Simulation summary

According to PBE+D3(BJ), Sn2NbSe3Te3 (P3m1) has a density ρ of 6.758 g/cc, an average nearest-neighbor distance ⟨dNN⟩ of 2.765 Å, an a-axis length of 3.781 Å, a cell length c of 18.85 Å and an average Nb-site bond length (6 nearest neighbors) of 2.739 Å.